First-principles data

CsTi3Bi5 [P6/mmm]; Ziman's formula (on r2SCAN's electron-phonon coupling, with PBEsol's spin-orbit correction); phonon-limited temperature coefficient of resistivity α (300 K) 0.355 % per K
Hf2N2Sc [#71]; Ziman's formula (on r2SCAN's electron-phonon coupling, with PBEsol's spin-orbit correction); phonon-limited temperature coefficient of resistivity α (300 K) 0.422 % per K
Hf5Si3 [#193]; Ziman's formula (on r2SCAN's electron-phonon coupling, with PBEsol's spin-orbit correction); phonon-limited temperature coefficient of resistivity α (300 K) 0.365 % per K
Os2Ti3Zn [#123]; Ziman's formula (on r2SCAN's electron-phonon coupling, with PBEsol's spin-orbit correction); phonon-limited temperature coefficient of resistivity α (300 K) 0.389 % per K